Computed values

TaNbW6 (Imm2) | vdW-DF2 | density of states N(E) averaged over approximately EF ± 0.2 eV: 0.368 states/eV per atom
HfTi3C2As2 (P3m1), Sc substituting for Ti (site 1 of 3), 1 in 12 | HSE06 | density of states N(E) averaged over approximately EF ± 0.4 eV: 0.432 states/eV per atom
Fe₄Pt₄Pd₂MnNi₅ (No. 10) | HSE06 | computed Eg: 0.00 eV
Ca₂Ni₄InSi₃ (No. 115) | r²SCAN | a: 4.067 Å | c lattice constant: 9.714 Å
tantalum dihydride, (111)-oriented film, approximately 10 Å thick, with Cl on the outermost H sites | vdW-DF3-opt2 | density of states N(E) averaged over approximately EF ± 0.2 eV: 0.388 states/eV per atom
ordered PbSnSeS₀.₅Te₀.₅ (No. 38) | LDA (remark: doubtful: the gap is so narrow that the bands may be inverted) | harmonic mean of the directional hole effective masses: 0.153 m₀
PdAu₃Cu₂In₃ (No. 189), neutral point defect Nᵢ, 27-atom host supercell | PBEsol | density of states N(E) averaged over approximately EF ± 0.4 eV: 0.322 states/eV per atom
Ba₃Mg₂Al₇ (No. 12), point defect Li(Mg), 1/6 substitution | r²SCAN | a: 10.38 Å | b-axis lattice constant: 5.993 Å | c lattice constant: 10.13 Å | average nearest-neighbor distance at the 6-coordinate dopant site: 2.884 Å | relative variation of the volume per atom: -0.420 %
Mn₂ZnC (No. 166), point defect Ge(C), 1/7 substitution | PET-OMat-S (machine-learned potential) | substitutional energy: 2.65 eV
In₂AlNAs₂(100) surface (No. 119), 7.9 Å thick | optPBE-vdW | computed Eg: 0.00 eV
Ir₂AuZn₃(110) surface (No. 123), 4.4 Å thick | HISS (remark: doubtful: it includes the strain energy of another functional's geometry) | surface energy γ: 1.74 J/m²
PtNiSb₄(110) surface (No. 10), 6.3 Å thick | HSE06 | computed minimum direct energy gap: 0.636 eV
BaMgAsH (P4/nmm) | HSE06 | computed largest eigenvalue gap in the neighborhood of the Fermi level: 2.016 eV | computed occupied-unoccupied gap: 2.016 eV
SnGe4SSe4 (Cm), neutral O interstitial, 30-atom cell, from the pure elements | SOGGA (remark: doubtful: it includes the strain energy of another functional's geometry) | defect formation energy: -0.81 eV
KLiS (P4/nmm), (100) surface, 8.5 Å film | HISS | VBM depth below vacuum: 4.81 eV
Rb₂AsOF₅(100) surface (No. 107), 8.9 Å thick | HSE06 | surface energy γ: 0.15 J/m²
Fe2PtNi4 (Cm) | r²SCAN+rVV10 | density of states N(E) averaged over approximately EF ± 0.2 eV: 0.788 states/eV per atom | spin polarization near EF: -61.85 % | maximum local spin moment: 3.185 μ_B
Y₅Ni₂Bi (No. 69), neutral point defect Ni(Y) (14-fold site), 32-atom host supercell | HSE06 | density of states N(E) averaged over approximately EF ± 0.4 eV: 0.742 states/eV per atom
potassium iododichloride (No. 166), neutral point defect Hᵢ, 28-atom host supercell | LDA | computed occupied-unoccupied gap: 0.562 eV
Ga4AlPSb4 (Imm2), (100) surface, 8.5 Å film | PBEsol | surface energy γ: 0.60 J/m²
MgCu₂Zn₄(0001) surface (No. 166), 12.4 Å thick | LDA (remark: doubtful: it includes the strain energy of another functional's geometry) | surface energy γ: 1.33 J/m²
Li₃Ba₂NbN₄ (No. 15), neutral point defect V(Ba), 60-atom host supercell | PBEsol | net spin magnetisation per cell: 2 μ_B | maximum local spin moment: 0.199 μ_B
Mg2LaAs2 (P-3m1) | PET-MAD-S 1.6 (machine-learned potential) | bulk modulus K: 60 GPa
ordered FeCo₂Si₀.₂₅Ge₀.₇₅ (No. 221) | PET-OMat-S (machine-learned potential) | G_Hill: 64.89 GPa | VRH Young's modulus: 173.1 GPa | maximum phonon frequency at Γ (simulation cell): 314.1 cm⁻¹ | ΔE_mix vs. Fm3̄m FeCo₂Ge and Fm3̄m FeCo₂Si: 0.288 meV/atom | Hill-averaged Poisson ratio: 0.334 | longitudinal acoustic velocity (polycrystalline average): 5.562 km s⁻¹